Simulation summary

TiSi2O6 glass, one Ar atom, at one cell's bottleneck, in a ring of 2 Ti, 4 Si and 6 O atoms, centred 1.86 Å from the nearest atom of the undisturbed glass, closest contact Ar to O 2.66 Å by rev-vdW-DF2 on r2SCAN+rVV10 geometries (remark: not checked against measurements; a learned potential made the glass) -> activation energy for permeation, from the gas phase to the top of the easiest path through the glass 1.39 eV, bottleneck energy of the easiest diffusion path through the glass, relative to the most stable site 1.60 eV
amorphous SnO2, one Ar atom, at one cell's bottleneck, centred 1.53 Å from the nearest atom of the undisturbed glass, closest contact Ar to O 2.51 Å by r2SCAN on r2SCAN+rVV10 geometries (remark: not checked against measurements; a learned potential made the glass; bonds of the glass change; what the saddle joins is unconfirmed; a lower path may be missing; the top is approximate, as no saddle converged) -> activation energy for permeation, from the gas phase to the top of the easiest path through the glass 5.71 eV, bottleneck energy of the easiest diffusion path through the glass, relative to the most stable site 3.21 eV
HfO2 glass, one triplet O2 molecule, at one cell's bottleneck, in a ring of 4 Hf and 4 O atoms, centred 1.73 Å from the nearest atom of the undisturbed glass, closest contact O to O 2.17 Å by rev-vdW-DF2 on r2SCAN+rVV10 geometries (remark: not checked against measurements; a learned potential made the glass; bonds of the glass change; the search can miss sites where the gas takes an electron or reacts; for the intact gas, which may also react with the glass; the gas is partly an ion, which semilocal DFT favours; some of the gas's spin passes to the glass; a lower path may be missing; the top is approximate, as no saddle converged) -> activation energy for permeation, from the gas phase to the top of the easiest path through the glass 3.19 eV, bottleneck energy of the easiest diffusion path through the glass, relative to the most stable site 2.69 eV
MgSiO3 glass, one He atom, at one cell's bottleneck, in a ring of 2 Mg, 3 Si and 5 O atoms, centred 1.82 Å from the nearest atom of the undisturbed glass, closest contact He to Mg 1.88 Å by r2SCAN+rVV10 (remark: not checked against measurements; a learned potential made the glass) -> activation energy for permeation, from the gas phase to the top of the easiest path through the glass 0.76 eV, bottleneck energy of the easiest diffusion path through the glass, relative to the most stable site 0.79 eV, zero-point contribution to the permeation barrier 0.07 eV